Relaxed structures from a DFT study of interstitial N near the interface of HfO2/SiO2 on Si(001) (model 2)

They can include metastable forms and reference structures, such as a clean host or a free molecule. Learned potentials proposed many of the starting structures, and made any amorphous part.

A periodic cell (H4Hf33NO130Si122, charge -1), relaxed in r2SCAN:
290
Lattice="10.8885 0 0 0 10.8885 0 -0.2638 -0.329 39.0348" pbc="T T T"
O 7.936 7.982 0.201
O 2.637 2.586 0.346
O 2.729 8.049 0.256
Si 9.005 9.178 0.545
Si 7.321 1.619 0.621
Si 1.635 6.875 0.576
Si 1.544 1.419 0.653
Si 8.939 3.434 0.695
Si 6.815 6.881 0.662
Si 3.828 9.182 0.71
Si 3.724 3.707 0.794
Si 10.758 8.013 1.714
Si 5.436 2.511 1.846
Si 10.746 2.519 1.914
Si 7.997 5.23 1.892
Si 2.637 10.729 1.987
Si 8.069 10.756 2.032
Si 2.594 5.304 2.065
Si 5.345 8.031 2.067
Si 9.437 6.631 3.18
Si 1.2 9.336 3.233
Si 4.056 1.191 3.286
Si 1.174 3.926 3.319
Si 6.668 3.91 3.309
Si 9.499 1.149 3.367
Si 4 6.627 3.39
Si 6.676 9.429 3.387
Si 8.076 2.549 4.645
Si 2.635 2.565 4.614
Si 2.58 8.008 4.644
Si 8.091 7.996 4.613
Si 5.341 5.247 4.716
Si 10.736 5.303 4.66
Si 5.317 10.748 4.745
Si 10.821 10.672 4.703
Si 1.303 1.184 6.005
Si 6.717 1.217 6.046
Si 9.404 3.921 6.027
Si 1.241 6.641 6.015
Si 6.726 6.638 6.008
Si 9.427 9.334 6.039
Si 3.938 9.355 6.04
Si 3.961 3.904 6.051
Si 10.806 2.548 7.35
Si 5.357 2.566 7.407
Si 2.602 5.289 7.387
Si 8.057 5.282 7.393
Si 5.333 7.984 7.365
Si 10.789 7.983 7.401
Si 2.614 10.723 7.412
Si 8.061 10.717 7.386
Si 3.999 1.188 8.743
Si 9.437 1.2 8.729
Si 1.253 3.914 8.738
Si 6.696 9.338 8.733
Si 6.71 3.939 8.779
Si 3.973 6.641 8.761
Si 9.421 6.628 8.755
Si 1.249 9.352 8.767
Si 2.645 2.565 10.076
Si 8.119 2.589 10.116
Si 5.336 5.291 10.135
Si 10.766 5.258 10.106
Si 2.622 8.01 10.143
Si 8.059 7.985 10.11
Si 5.346 10.701 10.089
Si 10.74 10.691 10.102
Si 1.25 1.187 11.362
Si 6.747 1.176 11.388
Si 3.997 3.901 11.482
Si 1.213 6.624 11.457
Si 6.715 6.641 11.502
Si 9.383 9.339 11.509
Si 4.005 9.378 11.505
Si 9.456 3.945 11.558
Si 0.005 2.521 12.807
Si 5.428 2.5 12.764
Si 2.588 5.274 12.791
Si 8.02 10.745 12.841
Si 2.574 10.777 12.763
Si 8.036 5.297 12.933
Si 10.727 7.947 12.864
Si 5.405 8.039 12.875
Si 9.477 1.188 14.12
Si 3.955 1.256 14.099
Si 3.987 6.629 14.102
Si 1.249 9.365 14.099
Si 6.711 3.815 14.249
Si 1.356 3.851 14.233
Si 6.653 9.486 14.328
Si 9.335 6.694 14.371
Si 4.942 4.902 15.328
Si 3.376 3.12 15.44
Si 10.532 4.931 15.392
Si 2.791 8.173 15.38
Si 10.639 10.545 15.443
Si 8.364 2.661 15.554
Si 4.864 10.547 15.553
Si 8.269 8.468 15.707
O 9.41 3.863 15.914
O 3.858 9.3 15.914
O 9.52 9.477 16.022
H 0.403 0.295 16.619
O 0.455 5.325 16.727
H 5.245 5.253 16.745
O 2.062 7.475 16.654
O 5.045 0.409 16.997
O 8.045 1.889 16.953
O 3.786 2.715 17.007
O 7.549 8.323 17.187
Si 1.187 6.466 17.549
Si 4.641 1.689 17.927
O 0.008 7.321 18.237
Si 7.602 1.457 18.459
O 2.158 5.628 18.543
O 7.548 10.708 18.511
O 6.08 2.073 18.61
Si 7.576 9.096 18.627
O 3.888 7.452 19.086
O 3.585 1.496 19.167
O 8.909 8.625 19.416
O 4.189 9.98 19.418
O 6.33 8.518 19.519
O 8.647 2.021 19.563
Si 10.339 7.891 19.635
Si 3.085 6.194 19.73
Si 4.756 8.551 19.897
Si 3.638 0.334 20.266
O 4.206 5.187 20.268
O 0.58 8.772 20.31
O 10.456 3.81 20.581
O 9.946 6.595 20.593
Si 9.646 2.401 20.831
O 6.808 5.781 20.819
O 2.026 6.567 20.925
O 2.225 -0.118 20.964
O 10.737 1.158 21.017
Si 5.426 5.118 21.333
O 4.251 8.379 21.444
O 4.585 0.693 21.508
O 5.558 3.565 21.715
O 6.984 10.463 21.735
Hf 8.274 6.691 21.77
Hf 1.955 8.508 21.754
Si 1.02 0.549 21.948
Hf 0.259 5.234 21.859
O 8.769 2.447 22.201
O 9.119 8.645 22.242
Si 5.695 0.214 22.541
O 6.834 7.96 22.668
Si 7.719 9.359 22.685
O 0.677 10.02 22.712
O 5.083 5.778 22.828
O 9.234 5.433 22.869
O 1.682 1.581 22.951
O 0.58 7.36 22.984
O 0.018 3.68 23.066
O 2.049 5.023 23.134
O 6.103 1.482 23.475
O 2.924 8.201 23.553
Hf 5.428 3.502 23.66
Hf 4.93 7.729 23.663
O 5.386 9.977 23.697
Hf 9.142 3.315 23.957
Hf 10.39 8.87 24.075
O 8.144 10.059 24.08
Hf 1.64 3.2 24.154
O 3.693 2.785 24.338
O 7.226 3.981 24.287
Hf 1.97 6.564 24.493
O 8.961 7.719 24.973
O -0.097 2.406 25.235
O 3.823 6.544 25.201
Hf 6.717 0.38 25.256
O 8.298 1.849 25.292
O 0.657 5.205 25.337
O 6.156 7.511 25.302
O 0.099 10.251 25.456
O 0.666 7.816 25.621
O 5.234 4.366 25.861
O 9.108 4.473 25.931
O 5.848 1.958 26.125
Hf 9.985 6.328 26.122
O 2.075 3.359 26.171
Hf 9.839 0.829 26.331
Hf 7.189 3.6 26.424
Hf 3.94 2.725 26.452
Hf 7.517 8.541 26.466
O 5.74 10.034 26.468
O 8.25 10.465 26.561
Hf 5.172 6.277 26.792
Hf 0.249 3.701 27.058
O 3.142 8.762 27.244
Hf 1.255 9.442 27.213
O 3.362 0.956 27.273
O 8.968 7.51 27.475
O 6.846 5.218 27.557
O 9.757 2.327 27.714
O 0.107 0.068 27.918
O -0.142 5.544 27.86
O 6.285 7.753 27.851
Hf 4.518 10.099 28.175
O 7.243 2.774 28.315
O 3.908 3.483 28.348
O 3.842 6.185 28.278
O 0.767 8.005 28.482
O 1.146 2.723 28.558
O 6.488 10.096 29.097
Hf 2.92 1.871 29.213
O 2.372 10.036 29.208
Hf 9.952 7.096 29.299
Hf 2.738 7.717 29.312
O 4.635 0.823 29.453
Hf 10.544 1.372 29.501
Hf 6.632 1.247 29.605
Hf 7.184 4.458 29.563
O 8.643 0.748 29.657
O 8.904 5.399 29.744
O 4.496 8.58 29.675
Hf 6.442 8.092 29.896
O 5.957 6.008 30.02
O 8.596 8.421 30.024
Hf 4.139 4.76 30.052
O 5.666 3.163 30.298
O 1.535 1.232 30.515
O 2.725 6.035 30.55
O 2.926 3.255 30.84
O 10.547 10.481 30.837
O -0.172 6.449 31.02
O 10.493 2.819 31.08
O 1.813 8.238 31.105
Hf 1.711 10.219 31.296
Hf 8.579 10.29 31.256
O 7.858 3.778 31.395
O 7.024 1.07 31.537
Hf 9.705 4.711 31.602
O 6.894 9.088 31.673
O 3.52 10.285 32.045
Hf 1.386 2.71 32.085
O 4.943 4.727 32.165
Hf 1.54 6.541 32.278
Hf 6.119 2.819 32.359
O 0.789 4.609 32.484
O 5.436 7.391 32.631
O 1.303 0.766 32.931
O 4.699 1.563 32.958
Si 6.297 8.677 33.138
Si 4.741 6.004 33.181
O 8.887 10.338 33.228
Si 4.268 0.041 33.335
O 8.979 5.451 33.272
O 3.18 6.273 33.367
O 0.578 7.625 33.614
O 5.524 9.952 33.711
O 6.6 3.34 34.192
O 7.515 8.363 34.172
O 1.441 2.688 34.282
O 5.551 5.745 34.54
N 3.154 -0.101 34.634
Si 1.796 0.937 34.555
Si 8.595 9.538 34.606
Si 9.206 5.224 34.847
O 10.112 3.878 35.006
Si 0.053 7.684 35.122
Si 6.392 4.546 35.221
O 9.956 8.956 35.275
O 0.543 0.474 35.521
O 3.135 1.215 35.524
Si 0.74 3.595 35.472
O 10.015 6.423 35.536
O 1.586 4.931 35.722
O 7.844 5.067 35.695
O 7.905 10.401 35.816
O 1.337 7.558 36.14
O 5.514 4.228 36.542
Si 1.919 6.158 36.727
O 0.675 2.711 36.83
Si 0.179 1.164 36.927
O 3.538 6.154 36.918
O 9.468 1.127 37.169
Si 8.327 -0.011 37.293
Si 4.68 5.176 37.538
O 7.072 0.647 38.12
O 1.148 5.856 38.149
O 0.84 0.476 38.247
O 8.967 9.648 38.175
H 9.043 3.517 38.352
O 5.737 6.081 38.375
O 3.937 4.134 38.5
H 4.199 9.435 38.536

A periodic cell (H4Hf33NO130Si122, charge -1), relaxed in r2SCAN:
290
Lattice="10.8885 0 0 0 10.8885 0 -0.2638 -0.329 39.0348" pbc="T T T"
O 7.891 7.919 0.18
O 2.704 8.009 0.244
O 2.643 2.501 0.406
Si 8.974 9.106 0.518
Si 7.357 1.583 0.608
Si 1.603 6.838 0.553
Si 6.762 6.825 0.648
Si 8.96 3.395 0.706
Si 3.8 9.134 0.729
Si 1.548 1.355 0.78
Si 3.722 3.649 0.802
Si 10.738 7.969 1.711
Si 5.452 2.464 1.84
Si 7.983 5.189 1.878
Si 10.741 2.487 1.966
Si 2.585 5.269 2.043
Si 8.07 10.704 2.013
Si 5.33 7.989 2.077
Si 2.649 10.662 2.066
Si 9.423 6.589 3.178
Si 4.079 1.154 3.311
Si 1.184 3.901 3.335
Si 6.671 3.866 3.309
Si 1.179 9.276 3.26
Si 9.485 1.096 3.381
Si 3.984 6.582 3.391
Si 6.673 9.393 3.384
Si 2.644 2.533 4.625
Si 8.087 7.961 4.615
Si 8.071 2.507 4.655
Si 5.338 5.207 4.713
Si 10.732 5.273 4.666
Si 2.572 7.959 4.66
Si 10.814 10.631 4.721
Si 5.332 10.71 4.763
Si 1.304 1.151 6.01
Si 9.405 3.885 6.031
Si 1.235 6.603 6.034
Si 6.722 6.603 6.007
Si 3.937 9.318 6.045
Si 6.721 1.183 6.067
Si 3.966 3.871 6.063
Si 9.421 9.296 6.053
Si 5.36 2.536 7.421
Si 10.81 2.518 7.357
Si 2.605 5.255 7.399
Si 8.058 5.251 7.395
Si 5.335 7.952 7.371
Si 10.788 7.953 7.416
Si 2.617 10.692 7.417
Si 8.067 10.685 7.403
Si 9.443 1.173 8.74
Si 1.256 3.883 8.749
Si 6.696 9.307 8.743
Si 4 1.159 8.752
Si 6.715 3.913 8.788
Si 3.976 6.613 8.77
Si 9.421 6.597 8.764
Si 1.251 9.326 8.777
Si 2.65 2.54 10.087
Si 8.127 2.566 10.125
Si 10.771 5.233 10.114
Si 5.343 5.268 10.145
Si 8.063 7.96 10.119
Si 5.351 10.676 10.097
Si 10.748 10.669 10.114
Si 2.627 7.987 10.152
Si 1.256 1.167 11.376
Si 6.752 1.154 11.395
Si 4.004 3.879 11.491
Si 1.218 6.602 11.465
Si 6.721 6.62 11.514
Si 9.388 9.317 11.518
Si 4.011 9.357 11.514
Si 9.462 3.924 11.569
Si 0.015 2.507 12.82
Si 5.438 2.482 12.773
Si 2.597 5.257 12.8
Si 2.584 10.76 12.772
Si 8.047 5.28 12.945
Si 10.735 7.929 12.873
Si 5.415 8.024 12.885
Si 8.029 10.728 12.85
Si 3.964 1.241 14.108
Si 9.485 1.175 14.128
Si 3.995 6.616 14.109
Si 1.259 9.35 14.103
Si 1.366 3.84 14.246
Si 6.721 3.799 14.257
Si 6.661 9.473 14.339
Si 9.345 6.68 14.385
Si 4.953 4.889 15.333
Si 3.386 3.108 15.445
Si 10.548 4.925 15.411
Si 2.802 8.163 15.386
Si 10.653 10.533 15.448
Si 8.378 2.651 15.564
Si 4.873 10.539 15.568
Si 8.279 8.46 15.718
O 9.424 3.854 15.919
O 3.868 9.29 15.921
O 9.534 9.464 16.024
H 0.42 0.284 16.622
H 5.256 5.241 16.75
O 0.465 5.318 16.749
O 2.068 7.465 16.653
O 5.051 0.404 17.01
O 8.063 1.886 16.963
O 3.799 2.709 17.01
O 7.559 8.328 17.197
Si 1.199 6.466 17.565
Si 4.655 1.69 17.939
O 0.026 7.329 18.25
Si 7.621 1.466 18.475
O 7.565 10.718 18.521
O 6.096 2.079 18.613
O 2.181 5.645 18.56
Si 7.593 9.105 18.637
O 3.882 7.505 19.098
O 3.602 1.519 19.184
O 8.932 8.644 19.416
O 4.233 10.018 19.448
O 6.349 8.525 19.525
O 8.663 2.042 19.575
Si 10.361 7.911 19.647
Si 3.101 6.233 19.743
Si 4.778 8.579 19.916
Si 3.66 0.365 20.292
O 4.241 5.244 20.274
O 0.603 8.799 20.31
O 10.476 3.847 20.581
O 9.966 6.62 20.608
Si 9.668 2.438 20.84
O 6.843 5.817 20.838
O 2.04 6.596 20.937
O 2.244 -0.091 20.978
O -0.131 1.193 21.024
Si 5.455 5.163 21.345
O 4.599 0.732 21.538
O 4.287 8.4 21.464
O 5.566 3.607 21.72
O 7.001 10.49 21.718
Hf 8.304 6.723 21.801
Hf 1.962 8.542 21.774
Hf 0.29 5.268 21.866
Si 1.037 0.585 21.959
O 8.794 2.496 22.211
O 9.154 8.665 22.235
Si 5.734 0.255 22.547
O 6.875 8.009 22.697
Si 7.769 9.407 22.673
O 0.69 10.058 22.722
O 5.115 5.823 22.839
O 9.277 5.469 22.898
O 1.705 1.614 22.958
O 0.604 7.406 22.996
O 0.058 3.706 23.06
O 2.077 5.065 23.147
O 6.155 1.525 23.471
O 2.956 8.254 23.565
Hf 5.446 3.53 23.665
Hf 4.961 7.767 23.673
O 5.446 10.027 23.718
Hf 9.185 3.372 23.964
O 8.245 10.158 24.024
Hf 10.402 8.936 24.114
Hf 1.678 3.237 24.159
O 3.722 2.784 24.33
O 7.253 4.024 24.271
Hf 1.983 6.615 24.502
O 8.972 7.802 25.032
Hf 6.774 0.408 25.243
O -0.062 2.462 25.248
O 3.85 6.582 25.19
O 8.328 1.907 25.301
O 0.679 5.255 25.349
O 6.184 7.547 25.332
O 0.147 10.319 25.48
O 0.682 7.866 25.62
O 5.25 4.369 25.855
O 9.137 4.541 25.932
O 5.891 1.962 26.142
Hf 10.014 6.394 26.147
O 2.122 3.406 26.17
Hf 9.867 0.889 26.345
Hf 7.212 3.649 26.391
Hf 3.951 2.656 26.457
O 5.788 10.052 26.468
O 8.285 10.486 26.532
Hf 7.493 8.572 26.551
Hf 5.178 6.281 26.774
Hf 0.31 3.763 27.071
O 3.318 0.863 27.156
O 3.161 8.703 27.32
Hf 1.322 9.577 27.261
O 6.884 5.28 27.523
O 8.951 7.522 27.538
O 9.796 2.419 27.712
O 0.122 0.157 27.923
O -0.056 5.629 27.871
O 6.198 7.795 27.906
O 3.831 6.094 28.235
Hf 4.579 10.047 28.168
O 7.309 2.846 28.28
O 3.908 3.354 28.34
O 0.769 8.128 28.518
O 1.191 2.724 28.564
O 6.515 10.06 29.133
O 2.387 10.305 29.132
Hf 2.858 1.668 29.19
Hf 2.746 7.613 29.242
O 4.718 0.859 29.304
Hf 9.953 7.13 29.329
O 8.658 0.692 29.442
Hf 6.689 1.3 29.497
Hf 10.511 1.459 29.508
Hf 7.23 4.532 29.516
O 8.997 5.369 29.706
O 4.419 8.576 29.715
Hf 4.126 4.636 29.989
O 5.93 5.987 29.977
Hf 6.369 8.072 29.993
O 8.498 8.333 30.138
O 5.756 3.186 30.253
O 2.695 5.95 30.474
O 1.461 1.245 30.599
O 10.477 10.45 30.729
O 3.01 3.117 30.82
O 1.862 8.247 31.031
O 10.476 2.823 31.105
O -0.2 6.473 31.071
Hf 8.505 10.338 31.166
Hf 1.558 10.207 31.304
O 7.266 1.211 31.385
O 7.877 3.934 31.417
Hf 9.78 4.677 31.627
O 6.72 9.317 31.677
O 3.429 10.527 31.886
O 4.923 4.698 32.12
Hf 1.532 2.671 32.151
Hf 1.558 6.555 32.211
Hf 6.268 2.92 32.305
O 0.962 4.576 32.408
O 5.614 7.313 32.426
O 5.174 1.385 32.818
O 0.981 0.451 32.99
Si 4.31 0.102 33.136
Si 4.754 6.027 33.051
Si 6.215 8.695 33.092
O 8.828 10.397 33.15
O 3.244 6.474 33.222
O 9.201 5.184 33.442
O 0.577 7.623 33.566
O 5.13 9.7 33.736
N 2.793 2.116 34.022
O 7.458 8.44 34.105
O 6.626 3.488 34.166
O 3.28 0.594 34.346
Si 1.476 1.113 34.398
O 0.454 2.554 34.355
O 5.399 5.824 34.496
Si 8.576 9.593 34.522
Si 9.1 5.303 35.04
Si 0.029 7.739 35.06
Si 6.291 4.672 35.182
O 9.991 9.076 35.151
O 9.894 6.596 35.543
Si 0.4 3.537 35.678
O 1.396 4.823 35.703
O 7.632 5.405 35.678
O 1.01 0.342 35.751
O 9.766 4.021 35.771
O 7.872 10.39 35.774
O 1.308 7.509 36.077
O 5.438 4.239 36.484
Si 1.802 6.074 36.675
O 3.417 6.045 36.889
Si 0.314 1.033 37.038
O 0.712 2.606 36.976
O 9.594 0.949 37.059
Si 8.364 -0.079 37.249
Si 4.59 5.119 37.523
O 7.157 0.648 38.091
O 1.055 5.84 38.125
O 8.937 9.551 38.133
O 0.848 0.345 38.4
H 9.083 3.436 38.355
O 5.618 6.036 38.393
O 3.899 4.02 38.464
H 4.166 9.414 38.566

A periodic cell (H4Hf33NO130Si122, net moment 1 μB), relaxed in r2SCAN:
290
Lattice="10.8885 0 0 0 10.8885 0 -0.2638 -0.329 39.0348" pbc="T T T"
O 7.935 7.98 0.193
O 2.729 8.065 0.243
O 2.636 2.578 0.348
Si 9.003 9.175 0.55
Si 7.319 1.62 0.629
Si 1.637 6.892 0.583
Si 1.549 1.423 0.73
Si 8.943 3.433 0.712
Si 6.821 6.877 0.676
Si 3.831 9.191 0.722
Si 3.724 3.707 0.788
Si 10.76 8.021 1.723
Si 5.438 2.52 1.851
Si 8.006 5.233 1.906
Si 10.746 2.532 1.951
Si 2.652 10.724 2.025
Si 8.072 10.758 2.034
Si 2.6 5.311 2.058
Si 5.348 8.033 2.072
Si 9.444 6.636 3.192
Si 4.068 1.201 3.305
Si 1.185 3.942 3.333
Si 6.671 3.914 3.319
Si 1.201 9.336 3.252
Si 9.496 1.148 3.384
Si 4.003 6.629 3.395
Si 6.68 9.432 3.393
Si 2.641 2.574 4.627
Si 8.095 8.001 4.622
Si 8.076 2.552 4.657
Si 5.344 5.251 4.723
Si 10.743 5.313 4.674
Si 2.584 8.008 4.655
Si 10.823 10.675 4.718
Si 5.328 10.753 4.757
Si 1.307 1.191 6.014
Si 9.409 3.926 6.034
Si 1.247 6.647 6.031
Si 6.73 6.643 6.014
Si 3.943 9.36 6.047
Si 6.722 1.221 6.061
Si 3.967 3.91 6.063
Si 9.43 9.337 6.052
Si 5.361 2.571 7.418
Si 10.81 2.554 7.358
Si 2.607 5.293 7.399
Si 8.061 5.287 7.399
Si 5.337 7.989 7.372
Si 10.793 7.989 7.413
Si 2.618 10.728 7.418
Si 8.067 10.722 7.399
Si 9.442 1.206 8.738
Si 1.256 3.918 8.747
Si 6.699 9.342 8.742
Si 4.003 1.192 8.751
Si 6.715 3.945 8.787
Si 3.978 6.648 8.769
Si 9.425 6.632 8.762
Si 1.253 9.36 8.776
Si 2.648 2.569 10.083
Si 8.124 2.595 10.123
Si 5.34 5.296 10.142
Si 10.77 5.263 10.113
Si 8.063 7.99 10.116
Si 5.35 10.706 10.096
Si 10.746 10.698 10.111
Si 2.626 8.017 10.151
Si 1.255 1.193 11.372
Si 6.75 1.181 11.394
Si 4 3.906 11.487
Si 1.217 6.63 11.463
Si 6.72 6.647 11.506
Si 9.387 9.343 11.515
Si 4.009 9.384 11.513
Si 9.46 3.95 11.565
Si 2.577 -0.106 12.772
Si 0.01 2.528 12.815
Si 5.431 2.505 12.769
Si 2.591 5.28 12.796
Si 8.025 10.75 12.846
Si 8.039 5.302 12.937
Si 5.412 8.046 12.878
Si 10.731 7.952 12.869
Si 9.482 1.192 14.124
Si 3.958 1.263 14.105
Si 3.995 6.635 14.102
Si 1.251 9.37 14.106
Si 1.359 3.86 14.242
Si 6.713 3.821 14.251
Si 6.657 9.493 14.333
Si 9.337 6.699 14.374
Si 4.947 4.909 15.332
Si 3.379 3.129 15.443
Si 10.529 4.936 15.397
Si 2.801 8.179 15.377
Si 10.642 10.55 15.451
Si 8.365 2.665 15.551
Si 4.867 10.553 15.557
Si 8.274 8.473 15.708
O 9.411 3.865 15.921
O 3.863 9.305 15.921
O 9.521 9.484 16.033
H 0.405 0.301 16.628
O 0.438 5.337 16.741
H 5.249 5.26 16.75
O 2.084 7.468 16.654
O 5.047 0.411 17.007
O 8.04 1.891 16.951
O 3.787 2.724 17.014
O 7.556 8.325 17.195
Si 1.185 6.48 17.541
Si 4.642 1.696 17.926
O 0.018 7.363 18.223
Si 7.6 1.463 18.454
O 7.555 10.714 18.524
O 6.079 2.077 18.62
O 2.134 5.644 18.562
Si 7.579 9.102 18.626
O 3.885 7.461 19.11
O 3.586 1.502 19.172
O 8.902 8.622 19.438
O 4.198 9.984 19.44
O 6.338 8.521 19.53
O 8.647 2.034 19.559
Si 10.348 7.909 19.623
Si 3.074 6.202 19.735
Si 4.767 8.555 19.91
Si 3.643 0.345 20.269
O 4.187 5.184 20.273
O 0.583 8.783 20.32
O 10.471 3.813 20.585
O 9.966 6.602 20.578
Si 9.651 2.404 20.815
O 6.796 5.801 20.793
O 2.026 6.579 20.945
O 2.231 -0.115 20.973
O 10.736 1.159 21.005
Si 5.425 5.124 21.31
O 4.579 0.71 21.522
O 4.271 8.381 21.465
O 5.573 3.572 21.696
Hf 8.272 6.712 21.723
O 6.989 10.483 21.73
Hf 0.26 5.253 21.837
Hf 1.958 8.525 21.754
Si 1.017 0.557 21.938
O 8.784 2.455 22.196
O 9.125 8.654 22.239
Si 5.705 0.239 22.537
O 6.842 7.976 22.662
Si 7.726 9.376 22.674
O 0.676 10.034 22.715
O 9.212 5.451 22.836
O 5.091 5.774 22.82
O 1.669 1.6 22.939
O 0.579 7.378 23.002
O 0.017 3.728 23.081
O 2.059 5.039 23.147
O 6.111 1.507 23.476
Hf 5.421 3.53 23.636
Hf 4.936 7.733 23.642
O 2.932 8.217 23.561
O 5.413 10.004 23.707
Hf 9.136 3.341 23.934
Hf 1.643 3.209 24.14
Hf 10.376 8.885 24.059
O 8.173 10.083 24.063
O 3.701 2.786 24.325
O 7.216 3.999 24.286
Hf 1.97 6.578 24.492
O 8.96 7.742 25.001
Hf 6.714 0.379 25.237
O -0.102 2.425 25.225
O 3.833 6.544 25.19
O 8.288 1.867 25.279
O 6.164 7.508 25.301
O 0.661 5.237 25.365
O 0.101 10.274 25.438
O 0.67 7.846 25.646
O 5.231 4.343 25.873
O 9.115 4.488 25.933
Hf 9.98 6.347 26.135
O 5.854 1.929 26.165
O 2.076 3.359 26.159
Hf 9.829 0.843 26.297
Hf 3.934 2.686 26.437
Hf 7.192 3.588 26.404
Hf 7.5 8.549 26.483
O 5.742 10.012 26.457
O 8.241 10.474 26.547
Hf 5.183 6.26 26.759
Hf 0.251 3.719 27.038
O 3.331 0.891 27.206
Hf 1.237 9.454 27.166
O 3.114 8.73 27.291
O 6.869 5.224 27.535
O 8.966 7.538 27.502
O 9.749 2.337 27.693
O 0.076 0.06 27.898
O -0.14 5.566 27.879
O 6.254 7.749 27.868
O 3.834 6.111 28.239
Hf 4.533 10.074 28.15
O 7.266 2.786 28.31
O 3.874 3.384 28.345
O 1.137 2.698 28.531
O 0.77 8.063 28.51
O 6.478 10.069 29.104
Hf 2.852 1.724 29.161
Hf 2.746 7.615 29.242
O 2.384 10.228 29.197
Hf 9.942 7.126 29.305
O 4.658 0.83 29.386
Hf 10.503 1.381 29.453
Hf 7.183 4.481 29.527
O 8.629 0.717 29.616
Hf 6.632 1.257 29.566
O 4.438 8.567 29.671
O 8.891 5.435 29.75
Hf 6.392 8.075 29.92
Hf 4.121 4.664 30.006
O 5.916 5.982 29.996
O 8.534 8.383 30.092
O 5.686 3.159 30.271
O 1.445 1.242 30.527
O 2.702 5.956 30.501
O 2.919 3.172 30.831
O 10.511 10.414 30.794
O 10.478 2.849 31.044
O -0.154 6.452 31.014
O 1.878 8.208 31.048
Hf 1.639 10.176 31.182
Hf 8.532 10.282 31.238
O 7.866 3.802 31.38
O 7.053 1.09 31.501
Hf 9.707 4.726 31.581
O 6.785 9.185 31.679
Hf 1.37 2.712 32.032
O 4.946 4.686 32.148
O 3.375 10.396 32.091
Hf 1.568 6.53 32.241
Hf 6.183 2.852 32.327
O 0.814 4.586 32.481
O 5.455 7.363 32.551
O 1.116 0.713 32.913
O 4.773 1.561 32.92
Si 4.765 5.979 33.14
Si 6.232 8.679 33.126
O 8.867 10.336 33.212
Si 4.258 0.09 33.293
O 9.004 5.416 33.277
O 3.208 6.266 33.334
O 0.606 7.62 33.58
O 5.332 9.856 33.764
O 6.613 3.345 34.181
O 7.458 8.39 34.151
O 1.511 2.617 34.383
Si 1.549 0.922 34.451
O 5.602 5.762 34.492
Si 8.574 9.531 34.589
N 3.153 0.321 34.662
Si 9.233 5.188 34.849
O 10.155 3.841 35.009
Si 0.064 7.663 35.087
Si 6.409 4.556 35.209
O 9.946 8.927 35.219
Si 0.761 3.585 35.54
O 10.052 6.39 35.515
O 0.606 0.423 35.641
O 1.621 4.907 35.748
O 7.871 5.042 35.695
O 7.908 10.394 35.807
O 3.605 0.382 35.896
O 1.356 7.554 36.097
O 5.499 4.247 36.505
Si 1.936 6.171 36.737
O 0.686 2.687 36.881
O 3.553 6.17 36.918
Si 0.162 1.155 37.03
O 9.451 1.12 37.153
Si 8.306 -0.024 37.3
Si 4.683 5.173 37.544
O 7.061 0.648 38.117
O 1.146 5.882 38.14
O 8.961 9.64 38.165
O 0.806 0.46 38.329
H 9.056 3.511 38.368
O 5.748 6.051 38.387
O 3.919 4.106 38.461
H 4.199 9.455 38.551
